Computed values

orthorhombic Au2 Pd3 Zr1 [Cmmm], -1% biaxial strain parallel to (001) | PBEsol | frequency of the lowest Γ-point optical mode (negative values denote imaginary frequencies) 87.20 1/cm
tetragonal Al1 Ir2 Mn1 [P4/mmm] | HSE03 | frequency of the lowest Γ-point optical mode (negative values denote imaginary frequencies) 117.5 1/cm
Gd4P3Sb [Cmmm] | r2SCAN | frequency of the lowest Γ-point optical mode (negative values denote imaginary frequencies) 75.15 1/cm
tetragonal Al2 Au2 Cu1 Ti2 Zn1 [P-4m2] | PET-MAD-S 1.6 (machine-learned potential) | frequency of the lowest Γ-point optical mode (negative values denote imaginary frequencies) -33.62 1/cm
hexagonal Ca4 Nb2 S9 [P63/m] | r2SCAN | frequency of the lowest Γ-point optical mode (negative values denote imaginary frequencies) -93.79 1/cm | mean clamped-ion dielectric constant 5.982 | long-wavelength index of refraction (isotropic average) 2.446
L12-ordered Fe3Pt | AM05 | frequency of the lowest Γ-point optical mode (negative values denote imaginary frequencies) 144.9 1/cm
tetragonal F1 I1 Pb1 [P4/nmm] | PBEsol | frequency of the lowest Γ-point optical mode (negative values denote imaginary frequencies) 40.18 1/cm
trigonal Cs1 I1 O6 Ti1 [P312], -1% biaxial strain parallel to (0001) | r2SCAN | frequency of the lowest Γ-point optical mode (negative values denote imaginary frequencies) 55.20 1/cm | mean clamped-ion dielectric constant 3.298 | long-wavelength index of refraction (isotropic average) 1.816 | linear birefringence (e-ray index minus o-ray index) -0.326
rhombohedral antimony(III) telluride [R-3m], sheared by +3.6% between the [11-20] and [0001] axes | rVV10 | frequency of the lowest Γ-point optical mode (negative values denote imaginary frequencies) 41.84 1/cm
rhombohedral Al1 In4 P4 Sb1 [R3m], with the lattice vectors of In4AlAs4Sb | PBEsol | frequency of the lowest Γ-point optical mode (negative values denote imaginary frequencies) 37.61 1/cm
TaNb7 [P4/mmm] | GFN1-xTB (tight binding) | frequency of the lowest Γ-point optical mode (negative values denote imaginary frequencies) 84.77 1/cm
ZrTaSi [P-62m] | PBEsol | frequency of the lowest Γ-point optical mode (negative values denote imaginary frequencies) -59.51 1/cm
PoGa2S4 [I4/m] | PBEsol | frequency of the lowest Γ-point optical mode (negative values denote imaginary frequencies) 92.33 1/cm | mean clamped-ion dielectric constant 7.904 | long-wavelength index of refraction (isotropic average) 2.811 | linear birefringence (e-ray index minus o-ray index) -0.366
trigonal C2 Si1 Ti1 [P3m1] | PBEsol | frequency of the lowest Γ-point optical mode (negative values denote imaginary frequencies) 200.3 1/cm
CrIr5 [Cmmm] | HSE06 | frequency of the lowest Γ-point optical mode (negative values denote imaginary frequencies) 117.6 1/cm
Al3As2Sb [I-4m2], +0.75% biaxial strain in the (110) plane | r2SCAN | frequency of the lowest Γ-point optical mode (negative values denote imaginary frequencies) 77.93 1/cm | average lattice thermal conductivity at room temperature 47.34 W/(m·K) | κ_lat ⊥ c at room temperature 54.06 W/(m·K) | κ_l,avg (300 K, no isotope scattering) 48.35 W/(m·K)
trigonal Ba1 Ca2 P2 [P-3m1] | PBEsol | frequency of the lowest Γ-point optical mode (negative values denote imaginary frequencies) 83.46 1/cm | mean clamped-ion dielectric constant 7.098 | long-wavelength index of refraction (isotropic average) 2.664
1T-SnSe2 [P-3m1] | CHGNet 0.3.0+D3(BJ) (machine-learned potential) (remark: doubtful: it relaxed to a cell whose proportions differ from the given one's by over 8%) | frequency of the lowest Γ-point optical mode (negative values denote imaginary frequencies) 79.71 1/cm
orthorhombic copper germanium sulfide [Imm2] | MACE-MPA-0 (machine-learned potential) | frequency of the lowest Γ-point optical mode (negative values denote imaginary frequencies) 71.67 1/cm
Ta2RuAl3 [R-3m] | PET-OMAD-S (machine-learned potential) | frequency of the lowest Γ-point optical mode (negative values denote imaginary frequencies) 84.85 1/cm
SrPdO3 [C2/m], +1% biaxial strain in the (010) plane | r2SCAN | frequency of the lowest Γ-point optical mode (negative values denote imaginary frequencies) 60.36 1/cm | mean clamped-ion dielectric constant 5.489 | long-wavelength index of refraction (isotropic average) 2.343
Ca3PN3 [P4/mmm], on the lattice of Ca3BN3 | PBEsol | frequency of the lowest Γ-point optical mode (negative values denote imaginary frequencies) -479.6 1/cm
tetragonal Mo1 Nb1 Ti1 Zn1 [P4mm] | N12 | frequency of the lowest Γ-point optical mode (negative values denote imaginary frequencies) 126.8 1/cm
tetragonal Cu1 Sc1 Y2 [P4mm] | HSE06 | frequency of the lowest Γ-point optical mode (negative values denote imaginary frequencies) 81.82 1/cm